With GGA-PBEsol, we obtain for Mn2Fe2CoNi3 (space group P4mm, tetragonal) (at 10 GPa) a volume per atom of 10.0 Å³ per atom.

With LDA+U, we obtain for BaSrTi2O6 (space group Pm) a me* of 0.77 m_0.

Calculations on YAlB2N4 (space group R3m) with GGA-PBEsol yield a me* of 1.64 m_0.

With r²SCAN, we obtain for CoAl (space group P2_13, cubic) a DOS near EF (about ±0.2 eV) of 0.824 states/eV per atom.

Calculations on WAl3 (space group I4/mmm, tetragonal) with GGA-PBEsol yield a volume per atom of 15.0 Å³ per atom.

Calculations on Ni6Si2Ge (space group P-6, hexagonal) with GGA-PBEsol yield a DOS near EF (about ±0.2 eV) of 0.341 states/eV per atom.

Calculations on a sheet of Hf2TiS6 with GGA-PBE yield a conduction band minimum below the vacuum level of 5.79 eV.

Calculations on Co4HfZrSi4 (space group C2/m, monoclinic) (biaxially strained by +2% in the (100) plane) with GGA-PBE yield a volume per atom of 13.8 Å³ per atom.

With HSE, we obtain for K2TaNbO6 (space group R3m) (+1.5% biaxial strain in the (0001) plane) a calculated smallest valence-to-conduction band gap at the same k-point of 3.684 eV.

Calculations on TaCuAl (space group Amm2) (at 2 GPa) with EAM (force field) yield a volume per atom of 15.0 Å³ per atom.

With HSE06@PBE, we obtain for cubic ZnS (biaxially strained by +1% in the (001) plane) a calculated Eg of 3.32 eV. In experiments on unstrained ZnS (zincblende, F-43m), the band gap is 3.68 eV (300 K).

With PBE0, we obtain for AgCuHgI4 (space group P222, orthorhombic) (biaxially strained by +2.4% in the (100) plane) a calculated smallest valence-to-conduction band gap at the same k-point of 1.648 eV.

Calculations on TiSiC2 (space group P3m1, trigonal) with MACE-MPA-0 (machine-learned potential) yield a volume per atom of 11.9 Å³ per atom.

With r²SCAN, we obtain for SnPb2SiGe4 (space group Amm2, orthorhombic) (biaxially strained by +1.5% in the (010) plane) an E_strained − E_unstrained of 4.119 meV per atom and an average in-plane stress (tensile positive) of 1.550 GPa.

With GLLB-SC, we obtain for ordered W0.5Mo0.5O3 (space group Amm2, orthorhombic) (at 3 GPa) (remark: doubtful) a hole effective mass (harmonic mean over directions) of 1.709 m_0.

With r²SCAN, we obtain for WHfSe2Te2 (space group P-6m2, hexagonal) a calculated Eg of 0.00 eV.